Crystal; Case; Method; Remark; Core-level C 1s binding-energy shift (relative to C bonded to 2 H, N and C in gaseous HNEtMe) [eV]
α-cristobalite SiO2(101) with 4.9 Q³ silanols/nm²; "C atom (in C3H10N, which has no bond to the surface; bonded to 2 H, N and C) of reacted HNEtMe (turned into C3H10N (with H from the slab, with no bond to the surface)), adsorbed at a surface density of 0.61 × 10¹⁴ per cm²"; HSE06 ΔSCF on r2SCAN+rVV10 geometries; "not checked against measurements; other products may be lower"; 0.82